DFT results

MgHfAs2 (R3m), (11-20) surface, 3.8 Å film / DFT-r2SCAN / electron affinity χ 4.38 eV
IrTa (Pmma), copper dopant on a tantalum site (Cu_Ta) (site 2 of 2), 1 in 12 / DFT-HSE06 (remark: doubtful: this method may have relaxed the cell to another structure than the given one) / energy of substitution 1.05 eV
Cu3Ni7 (C2/m) / PET-OMat-S (machine-learned potential) (remark: without LO-TO splitting) / highest Γ-point phonon frequency 285 cm⁻¹
TeAsI (P21/m) / r2SCAN+D3(BJ) / reciprocal of the direction-averaged inverse hole effective mass 0.594 m0
Zn4HgCd3S8 (Pm), neutral fluorine in an interstitial position (F_i), 32-atom cell, from the pure elements / r2SCAN+SOC / ΔE_f -1.47 eV
Mg3Pt12Au (P4/mmm), Zn substituting for Mg (site 1 of 2), 1 in 6 / r2SCAN+D3(BJ)+SOC / electronic density of states near the Fermi level (within about 0.4 eV) 0.773 states/eV per atom
β-KP2SbSe6, calcium dopant on a potassium site (Ca_K), 1 in 4 / DFT-r2SCAN / a-axis lattice constant 6.913 Å / lattice parameter b 8.095 Å / c-axis lattice parameter 10.09 Å / average distance from the impurity site to the 13 nearest atoms 3.516 Å / change in cell volume per atom -2.417 %
GaIn5P3As3 (Pm), neutral gallium antisite on the phosphorus site (Ga_P) (site 2 of 3), 24-atom cell, from the pure elements / r2SCAN+SOC (remark: doubtful) / ΔE_f 2.10 eV